Simulation summary

| Formula | Space group | Case | Theory | Result |
|---|---|---|---|---|
| orthorhombic InGa6Sb7 (indium gallium antimonide) | Imm2, No. 44 | +1.5% [010] uniaxial strain | DFT (PBEsol) | maximum first-shell bond length around antimony 2.818 Å; avg. transverse strain εT -0.370 % |
| monoclinic BiSb3Te6 | Pm, No. 6 | -3% [010] uniaxial strain | PBE+D3(BJ) | maximum first-shell bond length around antimony 3.197 Å; avg. transverse strain εT 0.959 % |
| monoclinic Bi2Sb4Se2Te7 | Cm, No. 8 | ε_biax = +1.5% in the (100) plane | PBE+D3(BJ) | maximum first-shell bond length around antimony 3.220 Å; ε⊥ (normal to the (100) plane) -0.678 % |
| orthorhombic TaSb2VO10 | Amm2, No. 38 | ε_biax = +2.25% in the (010) plane | DFT (PBEsol) | maximum first-shell bond length around antimony 2.030 Å; ε⊥ (normal to the (010) plane) -0.512 % |
| monoclinic As3Sb | Pm, No. 6 | -1.6% [001] uniaxial strain | DFT (PBEsol) | maximum first-shell bond length around antimony 3.033 Å; avg. transverse strain εT 0.106 % |
| monoclinic Sn5SbAs6 | Cm, No. 8 | ε_biax = -1% in the (100) plane | DFT (PBE) | maximum first-shell bond length around antimony 2.805 Å; ε⊥ (normal to the (100) plane) 0.961 % |
| orthorhombic ordered In0.5Ga0.5P0.5Sb0.5 | Pmm2, No. 25 | ε_biax = -1.6% in the (001) plane | DFT (PBE) | maximum first-shell bond length around antimony 2.792 Å; ε⊥ (normal to the (001) plane) 1.459 % |
| orthorhombic YScSb4 (yttrium scandium antimonide) | Amm2, No. 38 | at a pressure of 1 GPa | DFT (PBE) | maximum first-shell bond length around antimony 3.762 Å; ΔV/V0 -1.679 % |